DFT results

DFT-PBE predicts that LiMnF4 (I41/amd) (remark: not the ground state) has a net magnetic moment μ of 0.67 μ_B/atom. PBE+U gives Rb2YV5O15 (Cmmm) a net magnetic moment μ of 0.00 μ_B/atom. AM05 predicts that Li2FeCoO4 (C2/m) has a net magnetic moment μ of 0.60 μ_B/atom. DFT-PBEsol gives cubic perovskite SrMnO3 (at 4.5 GPa) a net magnetic moment μ of 0.60 μ_B/atom.